{"formula": "Lu₂NbVO₈", "sg": "I4̄, tetragonal", "xc": "DFT-r2SCAN", "remark": "doubtful: the cell and its end members may not have kept one structure", "mixing enthalpy with respect to I41/a LuVO₄ and I41/a LuNbO₄ [meV/atom]": 5.393}